Simulation summary

Ag1 Al1 Ca1 F6 (P-31c) was studied in r²SCAN, where its formation energy from the elements equals -3.36 eV/atom.